Formula & Symmetry & Method & Remark & Alloy formation enthalpy from the Pmm2 parent compounds Ni$_{2}$CuAl and Rh$_{2}$CuAl [meV per atom] \\
\hline
orthorhombic NiRh$_{3}$Cu$_{2}$Al$_{2}$ & Fmm2 & r2SCAN & doubtful: it includes the strain energy of another functional's geometry & 15.95 \\